Simulation summary

crystal, case, theory, remark, energy gained on bringing a Ni vacancy from far away to a neighbouring site [eV], migration energy for exchange with a neighbouring Ni vacancy [eV]
Ag on Ni's site in amorphous Ni50Ta50, mean over sites, RPBE on r²SCAN geometries, not checked against measurements; a learned potential made the glass; only 2 sites gave a value; sites were chosen for an easy hop of the host's atom, 0.23, 1.26
Au on Ni's site in amorphous Ni50Ta50, mean over sites, RPBE on r²SCAN geometries, not checked against measurements; a learned potential made the glass; only 2 sites gave a value; sites were chosen for an easy hop of the host's atom, 0.31, 1.45